Computed values

Fe3GeS4O [P-6m2] was studied in GGA-PBE, where its total magnetic moment per atom equals 1.2 μB/atom.